{"compound": "HfOs", "space_group": "Pm-3m", "system": "+2% biaxial strain in the (111) plane, other dimensions held", "method": "MACE-MPA-0 (machine-learned potential)", "minimum optical phonon frequency ω_min at the Γ point (imaginary modes negative) [cm⁻¹]": 117.1}
{"compound": "Hf4ZrS10", "space_group": "C2/m", "method": "SevenNet-l3i5 (machine-learned potential)", "minimum optical phonon frequency ω_min at the Γ point (imaginary modes negative) [cm⁻¹]": 45.23}
{"compound": "AgAlAs2P2", "space_group": "C2", "system": "at a pressure of 0.5 GPa", "method": "DFT-PBEsol", "minimum optical phonon frequency ω_min at the Γ point (imaginary modes negative) [cm⁻¹]": 41.55}
{"compound": "wurtzite SiC", "system": "-1.5% [11-20] uniaxial strain", "method": "DFT (LDA)", "minimum optical phonon frequency ω_min at the Γ point (imaginary modes negative) [cm⁻¹]": 262.9}
{"compound": "t-ZrO2", "system": "at a pressure of 2.5 GPa", "method": "DFT (r2SCAN)", "minimum optical phonon frequency ω_min at the Γ point (imaginary modes negative) [cm⁻¹]": 118.2}
{"compound": "cubic perovskite CsMgF3", "system": "(001) in-plane biaxial strain of +2.4%", "method": "DFT-PBEsol", "minimum optical phonon frequency ω_min at the Γ point (imaginary modes negative) [cm⁻¹]": 140.7, "average electronic part of the relative permittivity": 2.468, "n∞ (orientational average)": 1.571, "birefringence n∥ − n⊥ relative to the optic axis": 0.000}
{"compound": "SiSn", "space_group": "P63mc", "system": "-1% uniaxial strain along [1-100]", "method": "PET-MAD-S 1.6 (machine-learned potential)", "minimum optical phonon frequency ω_min at the Γ point (imaginary modes negative) [cm⁻¹]": 52.73}
{"compound": "tetragonal SnO", "system": "(001) in-plane biaxial strain of +3%", "method": "DFT (LDA)", "minimum optical phonon frequency ω_min at the Γ point (imaginary modes negative) [cm⁻¹]": 115.0}
{"compound": "beta-GaS", "space_group": "P6_3/mmc", "system": "(0001)-plane biaxial strain: +3%, cell clamped out of plane", "method": "PBE+D3(BJ)", "minimum optical phonon frequency ω_min at the Γ point (imaginary modes negative) [cm⁻¹]": 20.01}
{"compound": "K2Sb2Al2O7", "space_group": "P-3m1", "system": "+1.2% shear deformation between [1-100] and [0001]", "method": "r²SCAN+D3(BJ)-ATM", "minimum optical phonon frequency ω_min at the Γ point (imaginary modes negative) [cm⁻¹]": 48.90, "average electronic part of the relative permittivity": 3.042, "n∞ (orientational average)": 1.744}
{"compound": "marcasite RuP2", "system": "uniaxial strain ∥ [100]: +3%, transverse dimensions constant", "method": "DFT (LDA)", "minimum optical phonon frequency ω_min at the Γ point (imaginary modes negative) [cm⁻¹]": 188.1}
{"compound": "TaSe2", "space_group": "P6_3/mmc", "system": "(0001) in-plane biaxial strain of +1.5%", "method": "r²SCAN+rVV10", "minimum optical phonon frequency ω_min at the Γ point (imaginary modes negative) [cm⁻¹]": 17.28}
{"compound": "GeS", "system": "two-dimensional crystal, +3% in-plane biaxial strain", "method": "MACE-MPA-0 (machine-learned potential)", "minimum optical phonon frequency ω_min at the Γ point (imaginary modes negative) [cm⁻¹]": 79.94}
{"compound": "Ga4P2AsSb", "space_group": "Pm", "method": "DFT (r2SCAN)", "minimum optical phonon frequency ω_min at the Γ point (imaginary modes negative) [cm⁻¹]": 49.32}
{"compound": "Mg3Zn2O5", "space_group": "R-3m", "method": "rigid-ion Morse (force field)", "minimum optical phonon frequency ω_min at the Γ point (imaginary modes negative) [cm⁻¹]": 113.3}
{"compound": "HfSi", "space_group": "Cmmm", "system": "on the lattice of TiSi", "method": "DFT (LDA)", "minimum optical phonon frequency ω_min at the Γ point (imaginary modes negative) [cm⁻¹]": 179.7}